First-principles data

| compound | system | method | remark | result |
|---|---|---|---|---|
| H-covered Si(110) with one adatom bound to each topmost Si | etch step Br2(g) → Br (held as an anion, near the surface but with no covalent bond to it) + Br (on a further Si and its neighbour Si), with the surface's Si-Si parted (the first reaction of Br2 near the Si-Si chain bond of (*Si)(*SiH)2SiBr), 1.25 nm² cell | rev-vdW-DF2//r2SCAN+rVV10 | r2SCAN+rVV10 missed its lab check on barriers; a lower path may exist; another bond may react more easily | barrier height ΔE‡ above the adsorbed pre-reaction complex 0.71 eV; E$_{TS}$ (relative to separated reactants) 0.33 eV; reverse activation energy 0.18 eV; E$_a$,overall (largest value of later-state energy minus earlier-state energy) 0.71 eV |
| β-Si$_3$N$_4$(0001) surface with 6.0 NH$_2$/nm² and 6.0 NH/nm² | reaction N-SiH2(NEt2)* + NH2 → N-SiH2(NEtCHMe)* + NH3 (hydrogen abstraction by a radical; following N-H* + SiH2(NEt2)2 → N-SiH2(NEt2)* + HNEt2; the grafted Si is bonded to one NH of the surface), 1.50 nm² cell | rev-vdW-DF2//r2SCAN+rVV10 | not checked against measurements | intrinsic activation energy (adsorbed state to transition state) -0.05 eV; energy of the transition state with respect to the infinitely separated reactants -0.28 eV; reverse barrier from the adsorbed products 0.78 eV; overall barrier height including desorption, max(E$_j$ − E$_i$) over all states i and later states j 0.16 eV |